Relaxed structures from a DFT study of interstitial Mg at the threading mixed (a+c) dislocation in AlN (P63mc)

They can include metastable forms and reference structures, such as a clean host or a free molecule. Learned potentials proposed many of the starting structures, and made any amorphous part.

The defect in the dipole's cell (Al336MgN336, charge -1, net moment 1 μB), relaxed in r2SCAN:
673
Lattice="18.421 -18.8895 1.8583 18.7425 18.8895 -2.6399 0 0 9.9566" pbc="T T T"
N 21.319 8.984 -1.517
N 22.909 11.655 -1.527
Al 27.483 7.232 -1.409
N 16.746 11.735 -1.43
N 19.855 11.696 -1.393
Al 25.94 9.852 -1.263
Al 13.513 9.925 -1.162
N 18.569 14.42 -1.169
N 21.608 14.375 -1.241
N 15.53 14.483 -1.16
Al 26.063 4.573 -1.06
Al 24.433 7.206 -1.083
Al 15.111 7.203 -1.001
Al 22.88 9.871 -0.988
Al 24.473 12.52 -1.001
Al 23.025 4.524 -0.858
Al 18.258 7.216 -0.881
Al 21.365 7.204 -0.91
Al 16.665 9.918 -0.919
Al 19.794 9.895 -0.872
Al 15.196 12.657 -0.854
N 20.433 17.104 -0.92
N 17.364 17.166 -0.866
Al 27.886 2.013 -0.802
Al 16.826 4.52 -0.805
Al 19.948 4.523 -0.78
Al 21.426 12.571 -0.791
Al 24.819 1.859 -0.71
Al 18.33 12.604 -0.743
Al 34.537 1.036 -0.573
Al 31.402 1.24 -0.634
Al 18.663 1.825 -0.596
Al 21.746 1.824 -0.631
Al 17.078 15.34 -0.467
Al 20.135 15.29 -0.515
N 31.871 4.682 -0.287
Al 18.946 18.019 -0.207
Mg 28.584 -3.421 -0.07
Al 9.445 0.456 -0.068
Al 33.408 3.713 -0.068
N 7.094 4.408 -0.014
Al 6.565 0.781 0.07
Al 3.515 0.872 0.092
Al 13.173 -3.681 0.235
N 28.972 4.64 0.326
N 8.824 7.077 0.282
Al 5.432 3.537 0.398
N 10.386 9.861 0.4
N 10.374 4.264 0.474
N 27.434 7.249 0.47
Al 30.468 -6.185 0.643
N 8.731 -4.67 0.645
N 30.917 -4.324 0.558
Al 8.621 3.433 0.603
N 11.961 7.106 0.641
N 25.898 9.881 0.622
Al 11.766 -6.376 0.713
Al 30.543 3.877 0.74
Al 7.185 6.199 0.691
N 7.18 -7.279 0.802
N 26.048 4.553 0.821
N 24.411 7.21 0.804
N 13.534 9.909 0.756
Al 29.011 6.395 0.889
N 15.128 7.187 0.912
N 22.854 9.889 0.904
N 24.421 12.561 0.886
Al 10.255 -9.025 0.982
Al 10.281 -3.874 1.011
N 13.671 4.412 0.956
N 23.033 4.511 1.034
Al 10.357 6.121 1.031
N 18.266 7.213 1.023
N 21.362 7.204 0.985
Al 27.47 9.002 1.045
N 16.67 9.928 0.991
N 19.784 9.908 1.028
N 32.727 -1.558 1.065
N 27.931 1.935 1.087
N 16.846 4.498 1.102
N 19.962 4.511 1.12
N 21.387 12.6 1.105
N 15.172 12.669 1.052
Al 8.75 -6.418 1.213
N 5.848 -4.579 1.188
N 24.846 1.826 1.188
Al 11.929 8.965 1.175
N 18.303 12.625 1.161
Al 32.44 -3.425 1.318
N 29.569 -0.596 1.308
N 34.524 1.052 1.33
N 31.421 1.357 1.262
N 12.494 1.616 1.324
N 15.592 1.768 1.303
N 18.682 1.807 1.305
N 21.765 1.808 1.269
Al 25.979 6.338 1.302
N 26.638 -0.849 1.423
Al 27.618 3.727 1.375
Al 13.552 6.26 1.41
Al 24.411 8.981 1.377
Al 13.549 11.74 1.363
N 20.06 15.329 1.381
N 16.968 15.369 1.427
N 7.808 -1.971 1.511
N 20.489 -0.9 1.499
N 23.563 -0.894 1.46
Al 12.15 3.445 1.533
Al 22.924 6.306 1.539
Al 15.081 9.014 1.468
N 4.754 -1.835 1.633
N 11.315 -1.332 1.632
N 14.338 -0.99 1.628
N 17.414 -0.912 1.551
Al 24.604 3.631 1.618
Al 16.711 6.316 1.597
Al 19.834 6.315 1.633
Al 18.224 9.017 1.599
Al 21.335 8.99 1.566
Al 16.703 11.733 1.65
Al 22.921 11.65 1.562
N 22.324 -14.391 1.721
N 19.213 -14.333 1.746
Al 7.404 -3.752 1.746
N 19.208 -3.609 1.727
N 22.288 -3.613 1.682
N 25.399 -3.598 1.693
Al 34.321 -0.777 1.73
Al 15.311 3.588 1.709
Al 21.537 3.614 1.734
Al 19.841 11.688 1.686
N 18.886 18.06 1.689
N 20.912 -6.318 1.845
Al 31.324 -0.553 1.807
N 9.415 0.487 1.794
Al 26.451 0.98 1.823
Al 18.44 3.618 1.764
N 33.385 3.783 1.801
Al 21.575 14.357 1.843
Al 15.292 14.478 1.847
N 16.153 -14.267 1.908
N 20.924 -11.689 1.871
N 24.067 -11.749 1.919
N 19.415 -8.994 1.948
N 22.529 -9.028 1.91
N 17.825 -6.307 1.947
N 24.029 -6.331 1.857
N 16.154 -3.63 1.852
Al 20.261 0.911 1.948
Al 23.349 0.918 1.896
Al 29.557 1.31 1.88
Al 18.491 14.397 1.903
Al 18.867 -17.964 1.995
N 17.829 -11.645 1.979
N 25.669 -9.056 2.018
N 27.176 -6.322 1.992
Al 4.429 -3.643 2.013
N 6.571 0.819 1.959
Al 14.118 0.839 2.003
N 3.529 0.899 1.991
Al 17.181 0.903 1.976
N 16.334 -8.979 2.13
N 13.145 -3.757 2.1
N 28.605 -3.542 2.075
Al 22.067 -1.797 2.136
Al 25.156 -1.773 2.107
Al 28.259 -1.672 2.118
Al 33.033 1.998 2.065
Al 20.736 -15.293 2.235
N 14.769 -6.341 2.181
Al 18.991 -1.798 2.183
Al 11.174 0.526 2.177
Al 17.312 17.133 2.206
Al 20.391 17.08 2.154
Al 17.671 -15.243 2.327
N 14.765 -11.606 2.256
Al 20.776 -4.507 2.342
Al 23.874 -4.503 2.328
Al 15.93 -1.821 2.272
Al 9.489 -1.481 2.34
Al 6.362 -1.016 2.298
N 5.453 3.569 2.305
Al 22.465 -12.621 2.425
Al 17.718 -4.505 2.437
Al 27.004 -4.472 2.406
Al 12.892 -1.968 2.395
Al 3.273 -0.921 2.374
Al 19.369 -12.578 2.46
Al 20.969 -9.905 2.501
Al 24.084 -9.941 2.533
N 13.262 -8.975 2.452
Al 19.387 -7.201 2.507
Al 22.48 -7.216 2.458
Al 25.607 -7.218 2.537
N 30.388 -6.294 2.516
N 8.638 3.439 2.495
N 30.42 3.734 2.507
Al 17.891 -9.88 2.618
N 11.713 -6.344 2.591
Al 14.708 -4.552 2.649
N 7.207 6.21 2.6
Al 16.313 -12.535 2.655
N 11.721 -11.6 2.673
Al 27.225 -9.972 2.712
Al 16.334 -7.203 2.687
Al 8.199 1.598 2.658
Al 5.121 1.743 2.675
Al 2.043 1.804 2.693
Al 28.74 -7.194 2.797
N 10.15 -3.66 2.781
Al 31.962 4.614 2.824
N 28.953 6.366 2.769
Al 14.835 -9.856 2.884
N 10.203 -8.998 2.862
Al 30.303 -4.361 2.876
N 27.423 8.98 2.928
Al 13.292 -12.482 3.05
Al 13.292 -7.212 3.013
N 10.411 6.117 2.954
N 8.692 -6.362 3.092
Al 11.705 -4.558 3.109
Al 7.094 4.37 3.05
N 11.96 8.951 3.097
N 32.205 -3.438 3.177
N 27.52 3.67 3.239
N 25.926 6.312 3.189
Al 11.785 -9.859 3.271
N 13.581 6.244 3.321
Al 8.788 7.069 3.348
N 24.373 8.967 3.266
N 13.559 11.766 3.263
N 12.135 3.45 3.426
Al 29.086 4.616 3.441
N 22.883 6.287 3.433
N 15.098 9.019 3.38
Al 10.264 -7.253 3.458
N 24.537 3.603 3.508
N 16.708 6.305 3.502
N 19.81 6.302 3.533
N 18.221 9.022 3.502
N 21.316 8.986 3.461
Al 10.326 9.852 3.495
N 22.905 11.656 3.451
N 7.297 -3.664 3.611
N 34.245 -0.766 3.61
N 15.291 3.567 3.616
N 21.488 3.588 3.632
Al 10.411 4.295 3.559
Al 27.483 7.232 3.569
N 19.845 11.701 3.586
N 16.712 11.765 3.562
N 31.297 -0.569 3.681
N 26.39 0.973 3.721
N 18.405 3.595 3.667
Al 11.941 7.124 3.702
Al 25.939 9.852 3.715
N 21.597 14.377 3.735
Al 8.847 -4.628 3.765
N 20.212 0.88 3.848
N 23.292 0.889 3.796
N 29.52 1.295 3.77
Al 13.495 9.94 3.825
N 18.536 14.424 3.8
N 15.383 14.56 3.78
N 18.875 -17.939 3.896
Al 7.226 -7.262 3.901
N 4.351 -3.595 3.903
N 14.09 0.803 3.898
N 17.143 0.87 3.875
N 33.019 2.04 3.944
Al 26.062 4.575 3.917
Al 24.432 7.207 3.895
N 22.01 -1.829 4.036
N 25.089 -1.797 4.01
N 28.164 -1.621 3.996
Al 13.647 4.459 4.018
Al 15.107 7.208 3.978
Al 22.878 9.871 3.99
Al 24.472 12.52 3.977
N 20.749 -15.269 4.137
N 18.941 -1.832 4.081
Al 32.629 -1.705 4.102
N 11.153 0.554 4.051
Al 23.024 4.524 4.119
Al 18.254 7.222 4.096
Al 21.363 7.205 4.068
Al 16.652 9.934 4.056
Al 19.79 9.898 4.106
Al 15.146 12.705 4.12
N 20.425 17.107 4.054
N 17.352 17.18 4.107
N 17.671 -15.219 4.22
N 20.721 -4.535 4.239
N 23.794 -4.535 4.23
N 15.884 -1.861 4.167
N 9.431 -1.376 4.24
N 6.301 -0.96 4.2
Al 27.879 2.014 4.173
Al 16.825 4.522 4.173
Al 19.946 4.524 4.198
Al 18.319 12.609 4.238
Al 21.421 12.571 4.187
N 22.472 -12.603 4.326
Al 5.854 -4.6 4.287
N 17.664 -4.536 4.329
N 26.831 -4.525 4.282
N 12.871 -2.024 4.272
N 3.212 -0.873 4.272
Al 31.392 1.217 4.327
Al 21.743 1.825 4.347
Al 24.815 1.86 4.263
N 19.364 -12.562 4.356
N 20.955 -9.903 4.399
N 24.084 -9.945 4.438
N 19.351 -7.215 4.402
N 22.452 -7.234 4.36
N 25.584 -7.249 4.447
Al 29.548 -0.519 4.434
Al 34.489 0.985 4.387
Al 12.496 1.685 4.395
Al 15.577 1.8 4.379
Al 18.661 1.826 4.382
N 16.295 -12.514 4.54
N 17.864 -9.876 4.509
N 14.641 -4.59 4.531
Al 23.534 -0.873 4.539
Al 26.572 -0.773 4.506
N 8.147 1.663 4.548
Al 20.124 15.292 4.456
Al 17.051 15.354 4.478
Al 17.387 -17.027 4.623
N 27.235 -10.001 4.631
N 16.286 -7.219 4.575
Al 7.751 -2.044 4.611
Al 17.398 -0.888 4.63
Al 20.467 -0.883 4.578
N 1.996 1.846 4.592
N 5.079 1.791 4.574
N 28.701 -7.272 4.691
N 29.875 -4.534 4.733
Al 28.305 -3.451 4.669
Al 4.716 -1.865 4.712
Al 11.287 -1.21 4.729
Al 14.325 -0.947 4.705
N 31.877 4.678 4.691
Al 19.246 -14.37 4.83
Al 22.343 -14.419 4.796
N 14.794 -9.861 4.769
Al 19.191 -3.592 4.809
Al 22.25 -3.597 4.76
Al 25.305 -3.572 4.779
Al 18.946 18.023 4.771
N 13.251 -12.494 4.926
N 13.232 -7.24 4.896
Al 20.902 -6.306 4.924
Al 24.001 -6.313 4.93
Al 16.153 -3.605 4.939
Al 9.443 0.457 4.912
Al 33.408 3.695 4.908
Al 16.208 -14.311 5
Al 24.061 -11.757 4.989
Al 20.937 -11.702 4.95
Al 19.426 -8.992 5.03
Al 22.523 -9.024 4.985
Al 17.83 -6.295 5.032
N 11.618 -4.638 4.976
Al 6.561 0.781 5.049
N 7.094 4.411 4.966
Al 17.863 -11.661 5.066
Al 25.645 -9.047 5.082
Al 27.112 -6.271 5.063
Al 3.506 0.871 5.071
N 11.737 -9.88 5.152
Al 16.362 -8.979 5.219
Al 13.172 -3.681 5.213
N 10.205 -7.284 5.336
Al 14.79 -6.322 5.276
Al 30.252 -6.321 5.286
N 28.981 4.639 5.302
N 8.826 7.09 5.267
Al 14.821 -11.628 5.35
Al 5.431 3.538 5.377
N 27.437 7.248 5.448
N 10.381 9.903 5.413
Al 13.306 -8.989 5.547
N 10.375 4.269 5.454
N 8.728 -4.671 5.624
Al 8.621 3.437 5.583
N 11.961 7.12 5.619
N 25.9 9.88 5.6
Al 11.765 -6.377 5.692
Al 30.553 3.864 5.714
Al 7.187 6.206 5.673
N 13.517 9.968 5.739
Al 11.783 -11.629 5.771
N 7.178 -7.279 5.781
N 26.046 4.56 5.798
N 24.411 7.211 5.782
N 13.67 4.417 5.935
Al 29.016 6.394 5.866
N 15.121 7.202 5.889
N 22.855 9.888 5.881
N 24.424 12.56 5.864
Al 10.254 -9.026 5.96
Al 10.28 -3.876 5.989
N 32.711 -1.521 6.017
N 23.029 4.516 6.011
Al 10.359 6.129 6.01
N 18.264 7.216 6
N 21.36 7.205 5.963
Al 27.472 9.001 6.023
N 16.666 9.935 5.962
N 19.784 9.906 6.005
N 15.175 12.732 6.039
N 27.926 1.952 6.063
N 16.843 4.503 6.08
N 19.96 4.513 6.097
N 18.312 12.628 6.142
N 21.392 12.598 6.084
Al 8.749 -6.419 6.192
N 5.843 -4.579 6.166
N 31.417 1.397 6.223
N 21.759 1.812 6.246
N 24.832 1.844 6.161
Al 11.928 8.986 6.153
N 29.558 -0.532 6.302
N 34.516 1.074 6.289
N 12.493 1.618 6.302
N 15.591 1.77 6.281
N 18.679 1.809 6.283
Al 27.619 3.74 6.35
Al 25.98 6.343 6.281
Al 13.487 11.832 6.314
N 23.541 -0.885 6.436
N 26.567 -0.781 6.383
Al 13.55 6.267 6.389
Al 15.072 9.037 6.442
Al 24.411 8.981 6.356
N 20.109 15.333 6.352
N 17.11 15.393 6.377
N 17.338 -16.992 6.517
Al 32.469 -3.288 6.54
N 7.806 -1.971 6.489
N 17.411 -0.911 6.529
N 20.48 -0.898 6.477
Al 12.15 3.448 6.511
Al 22.923 6.309 6.517
Al 21.335 8.989 6.544
Al 22.925 11.648 6.54
Al 29.927 -4.186 6.609
N 28.257 -3.371 6.567
N 4.75 -1.834 6.61
N 11.315 -1.331 6.61
N 14.336 -0.99 6.607
Al 24.6 3.642 6.596
Al 16.707 6.323 6.574
Al 19.832 6.317 6.611
Al 18.221 9.018 6.576
Al 16.703 11.729 6.619
N 22.322 -14.391 6.7
N 19.207 -14.34 6.725
Al 7.402 -3.751 6.724
N 19.2 -3.609 6.706
N 22.264 -3.611 6.661
N 25.323 -3.575 6.678
Al 34.323 -0.747 6.683
Al 15.31 3.591 6.687
Al 18.437 3.621 6.742
Al 21.535 3.617 6.712
Al 19.847 11.682 6.665
N 18.929 18.072 6.668
N 20.923 -11.691 6.85
N 20.908 -6.319 6.825
N 24.021 -6.326 6.839
N 16.151 -3.63 6.831
Al 31.317 -0.523 6.777
N 9.415 0.488 6.773
Al 26.433 1.02 6.81
N 33.385 3.79 6.782
Al 21.603 14.354 6.822
N 16.149 -14.274 6.885
N 24.068 -11.746 6.898
N 19.414 -8.996 6.927
N 22.528 -9.028 6.889
N 17.823 -6.308 6.926
N 6.57 0.82 6.937
Al 20.258 0.913 6.926
Al 23.343 0.927 6.874
Al 29.564 1.359 6.871
Al 18.571 14.396 6.885
Al 15.566 14.484 6.916
Al 18.849 -17.973 6.973
N 17.828 -11.648 6.957
N 25.671 -9.043 6.993
N 27.163 -6.267 6.969
Al 4.425 -3.643 6.989
Al 28.184 -1.582 7.022
Al 14.117 0.841 6.981
N 3.527 0.901 6.968
Al 17.179 0.904 6.954
Al 33.033 2.009 7.049
N 16.333 -8.98 7.108
N 13.145 -3.757 7.078
Al 22.056 -1.795 7.116
Al 25.131 -1.749 7.093
Al 20.42 17.08 7.134
Al 20.731 -15.296 7.213
N 14.766 -11.608 7.234
N 14.768 -6.341 7.16
N 30.323 -6.148 7.236
Al 18.986 -1.798 7.163
Al 11.174 0.527 7.155
Al 17.373 17.149 7.184
Al 17.661 -15.257 7.3
Al 20.764 -4.508 7.323
Al 23.843 -4.499 7.319
Al 15.928 -1.821 7.25
Al 9.489 -1.481 7.318
Al 6.361 -1.015 7.276
N 5.454 3.573 7.284
Al 19.367 -12.582 7.438
Al 22.465 -12.62 7.403
N 13.263 -8.975 7.43
Al 22.478 -7.217 7.438
Al 17.714 -4.506 7.416
Al 26.943 -4.405 7.388
Al 12.892 -1.968 7.373
Al 3.271 -0.92 7.35
Al 20.969 -9.906 7.479
Al 24.088 -9.935 7.51
Al 19.385 -7.203 7.486
Al 25.615 -7.201 7.515
N 8.639 3.442 7.474
N 30.417 3.736 7.484
Al 16.312 -12.54 7.632
Al 17.89 -9.882 7.596
N 11.714 -6.345 7.57
Al 14.707 -4.553 7.627
Al 8.198 1.6 7.636
N 7.215 6.223 7.581
N 11.724 -11.601 7.651
Al 27.225 -9.95 7.705
Al 16.333 -7.205 7.666
Al 5.121 1.745 7.653
Al 2.043 1.806 7.671
N 28.953 6.367 7.747
N 10.205 -8.999 7.84
Al 28.776 -7.093 7.762
N 10.152 -3.66 7.758
Al 31.958 4.618 7.801
Al 14.835 -9.858 7.862
N 10.415 6.125 7.931
N 27.423 8.98 7.906
Al 13.294 -12.487 8.027
Al 13.293 -7.213 7.991
Al 7.097 4.377 8.028
N 8.694 -6.363 8.07
Al 11.707 -4.558 8.087
N 11.978 8.958 8.067
Al 11.786 -9.86 8.249
N 27.522 3.671 8.216
N 25.926 6.312 8.167
N 24.374 8.967 8.244
N 13.582 6.246 8.3
Al 8.8 7.088 8.325
N 13.6 11.755 8.255
Al 10.266 -7.254 8.436
N 32.708 -3.186 8.4
N 12.135 3.453 8.404
Al 29.084 4.618 8.42
N 22.884 6.286 8.411
N 15.113 9.01 8.351
Al 10.379 9.923 8.449
N 24.537 3.604 8.488
Al 10.41 4.299 8.535
N 16.711 6.302 8.479
N 19.813 6.299 8.511
N 18.23 9.012 8.479
N 7.304 -3.664 8.588
N 34.361 -0.668 8.577
N 15.291 3.567 8.594
N 18.406 3.594 8.645
N 21.489 3.587 8.611
Al 8.852 -4.629 8.742
N 31.353 -0.544 8.657
N 26.392 0.985 8.711
Al 11.942 7.131 8.679
Al 31.046 -3.803 8.776
N 20.215 0.88 8.827
N 23.297 0.89 8.776
N 29.551 1.326 8.766
N 18.871 -17.936 8.873
Al 7.229 -7.264 8.879
N 4.369 -3.595 8.879
N 28.184 -1.555 8.881
N 14.091 0.804 8.876
N 17.144 0.87 8.853
N 33.035 2.054 8.936
N 22.02 -1.827 9.017
N 25.11 -1.789 8.996
N 11.155 0.555 9.029
Al 13.646 4.459 8.996
N 20.749 -15.267 9.115
N 15.887 -1.861 9.146
N 18.946 -1.832 9.061
N 17.67 -15.214 9.194
N 20.735 -4.532 9.221
N 23.832 -4.527 9.221
Al 32.812 -1.492 9.156
N 9.434 -1.377 9.218
N 6.309 -0.959 9.177
N 3.23 -0.871 9.249
N 19.365 -12.56 9.333
N 22.476 -12.599 9.305
N 22.466 -7.229 9.34
Al 5.865 -4.602 9.265
N 17.669 -4.535 9.308
N 26.945 -4.505 9.28
N 12.873 -2.024 9.25
N 20.96 -9.9 9.378
N 24.094 -9.938 9.416
N 19.357 -7.213 9.381
N 25.623 -7.239 9.426
Al 29.565 -0.515 9.375
Al 12.497 1.686 9.372
Al 15.578 1.8 9.357
N 16.296 -12.511 9.518
N 17.867 -9.874 9.487
N 14.643 -4.589 9.51
Al 23.55 -0.875 9.519
Al 26.619 -0.788 9.473
N 8.15 1.663 9.526
Al 17.385 -17.021 9.595
N 27.263 -9.958 9.617
N 16.288 -7.218 9.554
Al 7.756 -2.046 9.589
Al 17.401 -0.888 9.608
Al 20.474 -0.884 9.556
N 5.085 1.791 9.551
N 2.009 1.851 9.569
N 14.795 -9.86 9.747
N 28.873 -7.095 9.704
Al 22.273 -3.596 9.739
Al 25.386 -3.575 9.745
Al 4.728 -1.866 9.689
Al 11.289 -1.21 9.707
Al 14.327 -0.947 9.683
Al 19.246 -14.368 9.807
Al 22.344 -14.417 9.774
Al 19.199 -3.592 9.787
N 13.25 -12.491 9.904
Al 20.939 -11.7 9.928
N 13.233 -7.239 9.874
Al 20.911 -6.305 9.902
Al 24.025 -6.309 9.906
Al 16.156 -3.605 9.917
Al 16.209 -14.307 9.978
Al 24.064 -11.752 9.968
Al 17.864 -11.659 10.044
Al 19.429 -8.991 10.009
Al 22.529 -9.021 9.963
Al 17.834 -6.295 10.01
Al 27.162 -6.242 10.036
N 11.619 -4.638 9.954
N 11.738 -9.879 10.13
Al 25.656 -9.036 10.066
Al 16.363 -8.978 10.197
Al 14.821 -11.627 10.328
N 10.206 -7.283 10.314
Al 14.792 -6.322 10.255
Al 13.307 -8.988 10.525
Al 11.782 -11.627 10.75
N 17.366 -16.965 11.495
